| formula | space group | system | method | remark | result |
|---|---|---|---|---|---|
| V-Cu compound V5Cu | No. 65 | (010) facet, 12.0 Å thick | HSE06 hybrid DFT | - | mean density of states in a window of roughly ±0.2 eV centred on E_F 1.028 states/eV per atom |
| MnFe3PtPd | Pmm2 | (110) surface, 4.3 Å film | GGA-PBEsol | - | mean density of states in a window of roughly ±0.2 eV centred on E_F 0.981 states/eV per atom; near-E_F spin polarization -52.30 %; maximum local spin moment 3.757 μB |
| gold chromium telluride (AuCrTe2) | No. 166 | (10-10) facet, 10.3 Å thick | GGA-PBEsol | - | mean density of states in a window of roughly ±0.2 eV centred on E_F 0.292 states/eV per atom; near-E_F spin polarization 68.43 %; maximum local spin moment 3.654 μB |
| TaNiGe | Pnma | (001) surface, 3.6 Å film | HSEsol | - | mean density of states in a window of roughly ±0.2 eV centred on E_F 0.505 states/eV per atom |
| Pd4Ag3Ga | I4/mmm | - | r2SCAN meta-GGA | - | mean density of states in a window of roughly ±0.2 eV centred on E_F 0.237 states/eV per atom |
| HfTaSe2Te2 | Cm | - | rVV10 | - | mean density of states in a window of roughly ±0.2 eV centred on E_F 0.494 states/eV per atom; arithmetic mean of the Voigt and Reuss shear moduli 22.47 GPa; E_VRH 55.77 GPa; isotropic Poisson ratio (VRH) 0.241 |
| Mg-Rh-Ni compound Mg4RhNi | No. 123 | (110) facet, 6.6 Å thick | r2SCAN meta-GGA | doubtful | mean density of states in a window of roughly ±0.2 eV centred on E_F 0.579 states/eV per atom |
| Sc2 Si1 Te1 (10-10) surface | No. 166 | 5.7 Å thick | r2SCAN+SOC | - | mean density of states in a window of roughly ±0.2 eV centred on E_F 0.891 states/eV per atom |
| MoFe4 | I4/mmm | - | GGA-PBEsol | - | mean density of states in a window of roughly ±0.2 eV centred on E_F 0.754 states/eV per atom; near-E_F spin polarization 10.95 %; maximum local spin moment 2.380 μB |
| Ru3Co3Ni2Al4 | P2/m | (100) surface, 12.1 Å film | GGA-PBEsol | - | mean density of states in a window of roughly ±0.2 eV centred on E_F 1.000 states/eV per atom; near-E_F spin polarization -9.89 %; maximum local spin moment 0.993 μB |
| Sr-Pd-Al compound Sr2PdAl | No. 160 | (11-20) facet, 13.1 Å thick | r2SCAN meta-GGA | - | mean density of states in a window of roughly ±0.2 eV centred on E_F 0.809 states/eV per atom |
| Hf3Ir2RhAl3 | P-62m | (10-10) surface, 18.6 Å film | GGA-PBEsol | - | mean density of states in a window of roughly ±0.2 eV centred on E_F 0.620 states/eV per atom |
| Au-In compound Au5In | No. 10 | (110) facet, 5.7 Å thick | GGA-PBEsol | doubtful: the cells may differ in a second way, such as a distortion that only some of them made, so their differences needn't come from the stated change | mean density of states in a window of roughly ±0.2 eV centred on E_F 0.285 states/eV per atom |
| V5Co8 | R-3m | (10-11) surface, 3.9 Å film | GGA-PBEsol | - | mean density of states in a window of roughly ±0.2 eV centred on E_F 1.399 states/eV per atom; near-E_F spin polarization -20.16 %; maximum local spin moment 1.099 μB |
| Y-Pd-Ga compound YPdGa | No. 62 | (001) facet, 11.3 Å thick | r2SCAN meta-GGA | - | mean density of states in a window of roughly ±0.2 eV centred on E_F 0.628 states/eV per atom |
| La-Cu-Ga compound LaCuGa | No. 189 | - | HSE06 hybrid DFT | - | mean density of states in a window of roughly ±0.2 eV centred on E_F 0.510 states/eV per atom |